DFT results

r2SCAN+rVV10 predicts that reconstructed bare β-Si₃N₄(0001) after substitution of Br for N (0.7 N sites per nm², 3 Br per site) (periodic surface cell, 1.50 nm² in area) (remark: a rebuilt layer, which a real surface needn't reach; from a provisional projection) has a bond-averaged Br-Si ICOHP for added Br atoms with Si coordination number 1 of -7.17 eV and a mean Br-Si bond order (ICOBI) for added Br bonded to 1 Si of 0.94.